First-principles data

Formula & Symmetry & Case & Method & Remark & Result \\
\hline
α-cristobalite SiO2(101) surface with 4.9 single silanol groups per nm² & - & N atom (in Cl2H3HfN2; bonded to 2 H, N and Hf) of the adsorbed product of the step O-HfCl3* + N2H4 → O-HfCl2(NHNH2)* + HCl (earlier: HfCl4 binds at O-H and loses Cl as HCl), coverage 0.61 per nm² & PBEsol ΔSCF on r²SCAN+rVV10 geometries & not checked against measurements; the product may have lower forms & N 1s binding energy minus that of N bonded to 2 H and N in gaseous N2H4 0.65 eV \\
isolated N⁰–Ge⁰ atom pair & - & lowest electronic state found, spin-unrestricted & scalar-relativistic r²SCAN & - & expectation value of the S² operator with the atoms 1.5 Å apart 0.77 \\
aqueous conversion of [Zn(H3SiO4)2(H2O)3] (trigonal bipyramidal, singlet, ligand bound by 2 O, protonated at O ×6) to [Zn(H3SiO4)2(H2O)4] (octahedral, singlet, ligand bound by 2 O, protonated at O ×6) & - & balanced by liquid water; ligand, in any protonation state: silicate & PBE0-D3(BJ)/SMD//B3LYP-D4 with no outer waters & not checked against measurements & ΔG° at 25 °C 9.5 kJ mol⁻¹ \\
clean W(110) & - & reaction Hf(NMe2)4 → Hf(NMe2)3* + NMe2* (Hf(NMe2)4 = tetrakis(dimethylamido)hafnium) at a full inhibitor layer of bis(dimethylamino)dimethylsilane (bound by SiMe2(NMe2)2 → SiC4H12N* + C2H6N*; 1.3 per nm²), 1.48 nm² cell, gas at 10 Pa & transition-state theory on rev-vdW-DF2//r²SCAN+rVV10 & not checked against measurements; an unconfirmed saddle; the inhibitors move aside, over an unknown barrier; with estimated vibrations & common logarithm of the forward reaction rate coefficient (per second, from the adsorbed state) at 250 °C -13.5 \\
amorphous In-Ga-Zn oxide (In:Ga:Zn = 5:1:3) & - & O atom (bonded to 2 In and 2 Zn at 1.99 to 2.29 Å), defect-free, quenched sample 3 & r²SCAN with semicore states & such values missed their lab check; a learned potential made the glass & nuclear quadrupole coupling constant C_Q of ¹⁷O 2.28 MHz \\
A-type La2O3 & - & interstitial H atom, net spin 0 μB at charge +1 and 1 μB at charge 0 & DD-r²SCAN & one charge is never the lowest (negative U); from an extrapolated curve; such barriers missed their lab check, and real ones can be far lower & classical barrier for electron capture at charge state +1 (configuration-coordinate diagram) 0.01 eV; Marcus barrier height for electron trapping at the defect with charge +1 0.02 eV \\
Ru(cyclo[C(CH2CH2)CHCHCHCHCH])(chd) adsorbed on Ru(10-15) & - & chd: 1,3-cyclohexadiene & optB88-vdW//rev-vdW-DF2 & the same calculation in rev-vdW-DF2 missed its lab check; a bond is so stretched that an adsorbate may be little more than its pieces; some starts fell apart, so it may be short-lived & formation energy, ΔE_form, using solid Ru, CH4 gas and H2 gas as references 10.17 eV \\
BuSH adsorbed on Si(111), with one H on each top Si atom & - & coverage 0.87 per nm², intact & RPBE-D3//r²SCAN+rVV10 & not checked against measurements & adsorption energy E_ads (negative = exothermic) -0.36 eV \\
clean surface of InGaZnO4 in the amorphous phase & - & N atom (bonded to 2 C and Zr, and to Ga of the surface) of intact adsorbed ZrCp(NMe2)3, coverage 0.86 per nm² & PBEsol ΔSCF on r²SCAN+rVV10 geometries & not checked against measurements; one small patch, and a learned potential made the glass; at best metastable, as a reacted form is lower & N 1s CLS w.r.t. N coordinated to 2 C and 1 Zr in the free CpZr(NMe2)3 molecule 1.01 eV \\
baddeleyite-type HfO2 & - & substitutional Si impurity at the Hf site, in its lowest form at each charge & HSE06 & the supercell may bias an open shell's anisotropy; it may have changed its form; not checked against measurements & defect level E(0/-1) − Ev, (001) biaxial strain of -2% 5.287 eV \\
c-In2O3 & - & interstitial Mg atom, charge +2, no free-carrier scattering, 1e20 defects/cm³ & HSE06 (partly with r²SCAN force constants) + T-matrix and Boltzmann transport & the same calculation in r2SCAN missed its lab check on dopants that give free carriers; the defect's scattering is probably a little low & defect contribution to the mean phonon scattering rate at 0.5 THz 0.025 ns⁻¹; defect contribution to the mean phonon scattering rate at 1 THz 0.51 ns⁻¹; defect contribution to the mean phonon scattering rate at 1.5 THz 3.6 ns⁻¹; defect contribution to the mean phonon scattering rate at 2 THz 17 ns⁻¹; defect contribution to the mean phonon scattering rate at 3 THz 110 ns⁻¹; defect contribution to the mean phonon scattering rate at 4 THz 120 ns⁻¹ \\
gaseous BiBr2⁺ & - & singlet, cation of: bismuth dibromide & ωB97X-D3(BJ) & - & ω_harm (mode 1 of 3, numbered by increasing wavenumber) 85 cm-1; ω_harm (mode 2 of 3, numbered by increasing wavenumber) 279 cm-1; ω_harm (mode 3 of 3, numbered by increasing wavenumber) 286 cm-1 \\
gas-phase reaction Ge(NMe2)(OH)3 → Ge(OH)3 + NMe2 & - & - & ωB97M(2)//PBE0-D3(BJ) & not checked against measurements & enthalpy of bond dissociation at 298 K 327.1 kJ mol⁻¹ \\
amorphous indium-gallium oxide (3:1 In:Ga) & - & In atom (neighbours O at 2.05, 2.11, 2.12, 2.20, 2.23 and 2.27 Å; nearest metal Ga at 2.85 Å; 2.73 Å from the defect) at interstitial H (charge +1; as a hydroxyl; nearest metals In at 2.5 Å, In at 2.7 Å, In at 2.7 Å, In at 2.9 Å and In at 3.0 Å) & r²SCAN ΔSCF & not checked against measurements; a learned potential made the glass; includes a lasting rearrangement of the glass; without the cell's charged background, about 0.2 eV higher per unit of positive charge & In 3d XPS binding energy shift vs. the mean over In atoms in the defect-free film -0.44 eV \\
cyclo-CH(O)CH2CHCHCHCH adsorbed on Rh(111) & - & - & optB88-vdW//rev-vdW-DF2 & the same calculation in rev-vdW-DF2 missed its lab check & energy of formation from H2O(g), CH4(g) and H2(g) 5.18 eV \\
amorphous WO3 with 4.1 OH per nm² (a model of tungsten's native oxide) & - & reaction [C2H3O2]* + HfCl4 → Cl* + [C2H3O2]HfCl3 at a full inhibitor layer of acetic acid (bound by AcOH + OH* → C2H3O2* + H2O; 3.4 per nm²), 1.46 nm² cell & r²SCAN+rVV10 & not checked against measurements; one patch of a glass that a learned potential made & energy change of reaction from isolated reactants to adsorbed products -0.89 eV; ΔEr for non-interacting reactants going to non-interacting products -0.05 eV \\
water interstitial (H2O or 2 OH) in amorphous In-Ga-Zn oxide of atomic ratio In:Ga:Zn = 1:3:6 & - & at a site beside a void where it rests at charge 0 as two hydroxyls, with O bonded to Ga at 1.94 Å, Zn at 1.97 Å, Zn at 2.25 Å, and O bonded to Zn at 1.95 Å, Zn at 1.97 Å, Fermi level at the conduction band minimum, against water vapour & DD-PBE0 & a learned potential made the glass; not checked against measurements, and a related check on crystals missed; without dispersion; one site in one model & energy of formation for charge state 0 -0.61 eV \\
tetragonal (P42/nmc) ZrO2 with Ga on 6.25% of the cation sites and compensating vacancies on 1.56% of the O sites & - & clamped to the polar phase's (001) plane at -2% biaxial strain, in its own lowest orientation, one quasi-random Zr30Ga2O63 cell & LDA & not checked against measurements & tr(ε∞)/3 5.51 \\
gaseous BiI2⁻ & - & triplet, anion of: bismuth diiodide & B2GP-PLYP-D3(BJ)//ωB97X-D3(BJ) & - & ΔE(triplet → singlet) excluding zero-point energy 0.21 eV \\
isolated Rb⁰–Bi⁰ atom pair & - & lowest electronic state found, relative to the separate atoms & scalar-relativistic LDA & not checked against measurements; lacks spin-orbit coupling, which matters here & interaction potential at an internuclear distance of 1.8 Å 13.55 eV; interaction potential at an internuclear distance of 2 Å 6.180 eV; interaction potential at an internuclear distance of 2.2 Å 2.622 eV; interaction potential at an internuclear distance of 2.4 Å 0.962 eV; interaction potential at an internuclear distance of 2.6 Å -0.087 eV; interaction potential at an internuclear distance of 2.8 Å -0.715 eV \\
4H-SiC & P63mc & Ge on C's site, 4H polytype, hexagonal (h) C site, charge +2, 2 unpaired electrons, no free-carrier scattering, 1e20 defects/cm³ & r²SCAN + T-matrix and Boltzmann transport & this method missed its lab check on dopants that give free carriers; the defect's scattering is probably a little low; leaves out scattering by the defect's spin or reorientation; rough, as its electronic state depends on the k-points; the force constants are rough; sensitive to a small gap between the defect's levels & defect contribution to the mean phonon scattering rate at 2 THz 1.8 ns⁻¹; defect contribution to the mean phonon scattering rate at 3 THz 15 ns⁻¹; defect contribution to the mean phonon scattering rate at 4 THz 170 ns⁻¹; defect contribution to the mean phonon scattering rate at 6 THz 260 ns⁻¹; defect contribution to the mean phonon scattering rate at 8 THz 200 ns⁻¹; defect contribution to the mean phonon scattering rate at 12 THz 140 ns⁻¹ \\
amorphous phase of In-Ga-Zn-O with 3:1:2 cation stoichiometry & - & O atom (bonded to 3 In and 1 Zn; 3.57 Å from the defect) at interstitial H (charge -1; as H on metal; nearest metals In at 1.8 Å, Ga at 2.2 Å, Zn at 2.3 Å, In at 3.1 Å and In at 3.3 Å) & r2SCAN & such values missed their lab check; a learned potential made the glass; usually not the lowest form at this charge & nuclear quadrupole coupling constant C_Q of ¹⁷O 3.80 MHz; quadrupole asymmetry parameter η 0.69 \\
interstitial O near the interface of amorphous SiO2 on amorphous InGaZnO4 & - & 0.4 Å into the amorphous InGaZnO4 from interface 2, bonded to 1 O + 1 Si at charge +1, bonded to 1 Si + 1 Zn at charge -2 & TASK & one site in one model; shallow levels aren't counted; the defect moves or rebonds away from this site & equilibrium trap charge state with EF at Ev of a-InGaZnO4 0.00 e; thermodynamically stable charge state for EF at the a-InGaZnO4 CBM -2 e \\
cadmium-doped wurtzite ZnO (16.7% of cation sites) & - & stress-free, one quasi-random Zn40Cd8O48 cell, uniform polarization reversal through the layered hexagonal structure & HSE06 on r²SCAN+rVV10 geometries & - & calculated band gap Eg (at the transition state) 2.26 eV \\
bare Cu(111) surface relative to amorphous SiO2 with 4.1 OH nm⁻² & - & initial uptake of pentakis(dimethylamido)tantalum after the inhibitor acetic acid (100 Pa; a layer with a one-molecule gap in each cell wherever it stays), precursor at 10 Pa & transition-state theory on optB88-vdW//r²SCAN+rVV10 (no better than guessing on published processes) & r2SCAN+rVV10 missed its lab check on sticking probabilities; first steps on ideal surfaces, not a film's selectivity; one patch of a glass that a learned potential made; the limits are for a further step that takes 1 s or no time; the slab has a lower form; this approach missed its lab check on selectivity; uptake on Cu(111) is rough; uptake on SiO2 is rough & lower bound on log10(r_uptake on Cu(111) / r_uptake on SiO2) at 150 °C -15.0; upper bound for the uptake rate on Cu(111) relative to that on SiO2, as log10, at 150 °C -11.2 \\
alpha-As2Te3 & No. 12 & substitutional Sn impurity at the Te site, on the 4i site with 3 As neighbours at a mean 2.80 Å & HSE06 & a charge may not be stable; unreliable, as a larger cell changes the relaxation energy greatly; this method missed its lab check on levels & Franck-Condon shift dFC for capture of a hole by a center of charge -1 0.33 eV; ⟨ħω⟩ (h⁺ capture, initial q = -1) 7 meV \\
amorphous In-Ga-Zn oxide (In:Ga:Zn = 4:1:1) & - & O atom (bonded to 2 In and 1 Ga; 2.54 Å from the defect) at interstitial H (charge -1; as a hydroxyl; nearest metals Ga at 2.5 Å, In at 2.6 Å, In at 2.7 Å, Ga at 2.8 Å and In at 3.1 Å) & LAK on r²SCAN geometries & such values missed their lab check; a learned potential made the glass; metals trap two of the electrons, and in HSE06 such forms are almost never as stable as charge +1; includes a lasting rearrangement of the glass & nuclear quadrupole coupling constant C_Q of ¹⁷O 5.04 MHz \\
clean Mo(110) & - & reaction BCl3 → BCl2* + Cl* (dissociative adsorption), 1.12 nm² cell & r²SCAN+rVV10 & this method missed its lab check on barriers & ΔE‡ (from the adsorbed state) 0.07 eV; energy of the transition state above the separated reactants -2.30 eV; activation energy of the reverse reaction 1.06 eV \\
electron-attachment-induced cleavage of vapor-phase SiCl2(OH) into neutral SiCl(OH) and the atomic chlorine anion & - & - & B2GP-PLYP-D3(BJ)//ωB97X-D3(BJ) & not checked against measurements & reaction threshold energy from thermochemistry at 0 K -0.81 eV \\
regular O site near the interface between amorphous InGa3Zn2O8 and amorphous HfO2 on top of it & - & 0.7 Å into the amorphous InGa3Zn2O8 from interface 2, total charge +1, reaction: O-H → H on another O, sought towards the channel's middle & r2SCAN & one path at one site in one model; an end point may not be fully relaxed; the path dips below its end; the products have a lower arrangement; not checked against measurements & reverse reaction barrier 0.08 eV; EFS − EIS 0.05 eV \\
gas-phase reaction BMe2(OSiMe3) → BMe2 + OSiMe3 & - & - & ωB97M(2)//PBE0-D3(BJ) & not checked against measurements & enthalpy of bond dissociation at 298 K 628.9 kJ mol⁻¹ \\
β-Si3N4(0001) with 6.0 NH2 and 6.0 NH per nm² & - & band of the antisymmetric C-H stretch of CH3 bonded to C (6 modes per cell) at the reacting site after the step N-H* + Hf(NEtMe)4 → N-Hf(NEtMe)3* + HNEtMe, 1.5 nm² cell & PBEsol & not checked against measurements; the product may have lower forms; rough, from few k-points & IIR per cell (in-plane, x + y) 150 km/mol \\